When gaseous BiF2⁺ (singlet, cation of: bismuth difluoride) is calculated with ωB97X-D3(BJ), the distance between the central Bi atom and a coordinating F atom is 1.934 Å and the θ_F-Bi-F is 95 degrees.